{"formula": "Zr2Ni12P7", "sg": "P-6, no. 174", "xc": "r2SCAN", "total magnetic moment per atom [μ_B/atom]": 0.00}
{"formula": "ordered PtBr0.5Cl1.5", "sg": "P21, no. 4", "xc": "r2SCAN+rVV10", "V/N [A^3/atom]": 23.7}
{"formula": "KZnAlAs2", "sg": "P3m1", "xc": "r2SCAN+rVV10", "enthalpy of formation [eV per atom]": -0.61}
{"formula": "YFe2B2", "sg": "I4/mmm", "xc": "r2SCAN", "ρ_calc [g/cc]": 6.19, "atomization energy per atom [eV per atom]": 5.51, "DOS at EF [per eV per atom]": 0.33}
{"formula": "PdPtI4", "sg": "P21", "xc": "rev-vdW-DF2", "ρ_calc [g/cc]": 7.02, "decomposition energy ΔEd (compound minus competing phases) [meV atom⁻¹]": 8}
{"formula": "MnPb8O", "sg": "Cm, no. 8", "xc": "r2SCAN", "maximum on-site magnetic moment [Bohr magnetons]": 3.89, "magnetic polarization J [T]": 0.00, "absolute spin polarisation at the Fermi level [%]": 0.0, "E(lowest non-FM order) − E(FM) [meV per magnetic atom]": -141}
{"formula": "pyrochlore La2Ti2O7", "sg": "Fd-3m", "xc": "r2SCAN", "total magnetic moment per atom [μ_B/atom]": 0.00}
{"formula": "MnThI6", "sg": "R-3, no. 148", "xc": "r2SCAN+U+rVV10", "total magnetic moment per atom [μ_B/atom]": 0.00}
{"formula": "ScWC2", "sg": "I41/amd", "xc": "r2SCAN", "total magnetic moment per atom [μ_B/atom]": 0.00}
{"formula": "Li2MgGa", "sg": "F-43m", "xc": "PBE", "total magnetic moment per atom [μ_B/atom]": 0.00}
{"formula": "LiScSe2", "sg": "C2/m, no. 12", "xc": "r2SCAN+D4", "V/N [A^3/atom]": 20.2}
{"formula": "Ce3PuO8", "sg": "Cmmm, no. 65", "xc": "r2SCAN", "V/N [A^3/atom]": 13.3}
{"formula": "HfTiAl", "sg": "P63/mmc, no. 194", "xc": "isotropic Eliashberg theory in PBEsol", "superconducting transition temperature from isotropic Eliashberg theory [K]": 0.6}
{"formula": "Bi2O2S (bismuth oxysulphide)", "sg": "P-3m1, no. 164", "xc": "r2SCAN+rVV10", "total magnetic moment per atom [μ_B/atom]": 0.00}
{"formula": "CsAgB2Se4", "sg": "Ima2, no. 46", "xc": "r2SCAN+rVV10", "computed band gap [eV]": 1.80}
{"formula": "Mg3ZnO3F2", "sg": "P3m1, no. 156", "xc": "r2SCAN+rVV10", "shear modulus of elasticity [GPa]": 44, "modulus of elasticity in tension [GPa]": 111}
{"formula": "Sr2CrRuO6", "sg": "R-3, no. 148", "xc": "r2SCAN", "computed Eg (direct) [eV]": 0.89}
{"formula": "CaNiAs", "sg": "P-6m2", "xc": "r2SCAN", "incompressibility [GPa]": 82}
{"formula": "cubic perovskite RbPbF3", "sg": "Pm-3m", "xc": "r2SCAN", "V/N [A^3/atom]": 22.1}
{"formula": "ZrCoSi", "sg": "Pnma, no. 62", "xc": "r2SCAN", "incompressibility [GPa]": 165}
{"formula": "Na5AuAs2", "sg": "R-3m, no. 166", "xc": "r2SCAN+rVV10", "total magnetic moment per atom [μ_B/atom]": 0.00}
{"formula": "Hf6InPb", "sg": "P4/mmm, no. 123", "xc": "r2SCAN", "enthalpy of formation [eV per atom]": -0.14}
{"formula": "MnBe2", "sg": "Fd-3m, no. 227", "case": "double counting: fixed, kelvin: 600", "xc": "PBEsol+DMFT at 600 K with a fixed double counting", "relative DMFT spectral weight of the magnetic ions at the poorer gap edge (taken as 0 for no gap or a gap set by a wide band) [%]": 0.0}
{"formula": "CdGeO3 (cadmium metagermanate)", "sg": "I-42d, no. 122", "xc": "r2SCAN", "enthalpy of formation [eV per atom]": -1.52}
{"formula": "Al4O5Cl2", "sg": "Immm, no. 71", "xc": "HSE06+D3", "total magnetic moment per atom [μ_B/atom]": 0.00}
{"formula": "Cs2Cd5Te6", "sg": "P-4m2, no. 115", "xc": "r2SCAN+rVV10", "ρ_calc [g/cc]": 5.32, "decomposition energy ΔEd (compound minus competing phases) [meV atom⁻¹]": 88, "atomization energy per atom [eV per atom]": 2.46}
{"formula": "CrSeS", "sg": "C2/m, no. 12", "xc": "r2SCAN", "ρ_calc [g/cc]": 4.59, "decomposition energy ΔEd (compound minus competing phases) [meV atom⁻¹]": 37, "atomization energy per atom [eV per atom]": 3.76}
{"formula": "CaZn2Ga2", "sg": "I4/mmm, no. 139", "xc": "r2SCAN", "enthalpy of formation [eV per atom]": -0.41}
{"formula": "Zr2ZnGa2", "sg": "Fdd2, no. 43", "xc": "r2SCAN", "V/N [A^3/atom]": 17.9}
{"formula": "K2NiXeO6", "sg": "Fm-3m, no. 225", "xc": "r2SCAN+U", "enthalpy of formation [eV per atom]": -0.50}
{"formula": "GdHfN2", "sg": "R-3m, no. 166", "xc": "PBE", "V/N [A^3/atom]": 13.3}
{"formula": "ordered Mg0.25Cd0.75CO3", "sg": "R-3, no. 148", "xc": "r2SCAN", "ρ_calc [g/cc]": 4.59, "decomposition energy ΔEd (compound minus competing phases) [meV atom⁻¹]": 2, "atomization energy per atom [eV per atom]": 5.16}